crystal; case; theory; remark; result
the gas-phase abstraction Cu(Me-amd) + O → Cu(CH3NC(CH2)NCH3) + OH; Me-amd: N,N'-dimethylacetamidinate; transition-state theory with Eckart tunneling on r2SCAN-D4//ωB97X-D3(BJ); "not checked against measurements; in ωB97M-V at 300 °C it's limited by collisions, so only an upper bound; overstated, as the saddle lies below the reactants; the pair may be trapped as a complex"; "common logarithm of the high-pressure limiting rate coefficient in cm³ molecule⁻¹ s⁻¹ at 100 °C -9.2; common logarithm of the high-pressure limiting rate coefficient in cm³ molecule⁻¹ s⁻¹ at 200 °C -9.2; common logarithm of the high-pressure limiting rate coefficient in cm³ molecule⁻¹ s⁻¹ at 300 °C -9.1; common logarithm of the high-pressure limiting rate coefficient in cm³ molecule⁻¹ s⁻¹ at 400 °C -9.1"
gas-phase proton-transfer reaction Hf(CH3O)4 + PH3 → Hf(CH3O)3(PH2) + CH3OH; -; transition-state theory with Eckart tunneling on PW6B95-D3(BJ)//ωB97X-D3(BJ); the same calculation in ωB97M-V missed its lab check on rates; "common logarithm of the high-pressure limiting rate coefficient in cm³ molecule⁻¹ s⁻¹ at 100 °C -28.2; common logarithm of the high-pressure limiting rate coefficient in cm³ molecule⁻¹ s⁻¹ at 200 °C -24.9; common logarithm of the high-pressure limiting rate coefficient in cm³ molecule⁻¹ s⁻¹ at 300 °C -22.7; common logarithm of the high-pressure limiting rate coefficient in cm³ molecule⁻¹ s⁻¹ at 400 °C -21.1"
gas-phase reaction MoCp2 + SiH3NHSiH3 → MoH(N(SiH3)2)Cp2; "second reactant: a molecular model of an imide bridge; surface modeled: silicon nitride"; transition-state theory with Eckart tunneling on PW6B95-D3(BJ)//ωB97X-D3(BJ); "not checked against measurements; needs a change of spin, so may be far slower; another path, which needs no crossing of spins, may set the rate"; "log10 of the singlet-channel high-pressure limiting rate coefficient in cm³ molecule⁻¹ s⁻¹ at 100 °C -20.9; log10 of the singlet-channel high-pressure limiting rate coefficient in cm³ molecule⁻¹ s⁻¹ at 200 °C -19.9; log10 of the singlet-channel high-pressure limiting rate coefficient in cm³ molecule⁻¹ s⁻¹ at 300 °C -19.2; log10 of the singlet-channel high-pressure limiting rate coefficient in cm³ molecule⁻¹ s⁻¹ at 400 °C -18.6"
gas-phase oxidative addition Rh(EtCp) + CH4 → RhH(EtCp)(CH3); -; transition-state theory with Eckart tunneling on PBE0-D3(BJ)//ωB97X-D3(BJ); "the same calculation in ωB97M-V missed its lab check on rates; needs a change of spin, so may be far slower; may be far slower at low pressure; a path in another spin may be far faster"; "log10 of the singlet-channel high-pressure limiting rate coefficient in cm³ molecule⁻¹ s⁻¹ at 100 °C -13.8; log10 of the singlet-channel high-pressure limiting rate coefficient in cm³ molecule⁻¹ s⁻¹ at 200 °C -13.7; log10 of the singlet-channel high-pressure limiting rate coefficient in cm³ molecule⁻¹ s⁻¹ at 300 °C -13.7; log10 of the singlet-channel high-pressure limiting rate coefficient in cm³ molecule⁻¹ s⁻¹ at 400 °C -13.6"